| compound | case | functional | remark | +1/0 trap level above the GaAs valence band edge [eV] |
|---|---|---|---|---|
| near-interfacial O vacancy in the Al2O3/GaAs(001) heterostructure (Ga-terminated substrate) | 1.3 Å into the amorphous Al2O3 from interface 2, the lower cation-terminated (001) face of GaAs against Al2O3, at a site bonded to 2 Al + 1 Ga | TASK | one site in one model; the same calculation in HSE06 missed its lab check | 0.74 |